We ran r²SCAN+rVV10 on a surface N atom (bonded to 2 Si, and to Si of the adsorbate; level with the adsorbate-free surface's top heavy atom) beside reacted SiMe3Cl (split into C3H9Si (on N) and Cl (on Si)) on bare β-Si3N4(10-10) (coverage 0.76 per nm²) (remark: other products may be lower) and found that its d<sub>min</sub>(N–Si) is 1.70 Å, its maximum N–Si bond length is 1.72 Å and its bond length between surface N and adsorbate Si is 1.80 Å.